compound, symmetry, method, mean atomic volume [Å³/atom]
orthorhombic LaPrS3, "Pnma, orthorhombic", r2SCAN, 24.9
WIn31Sn16S16, P2, r2SCAN+rVV10, 30.2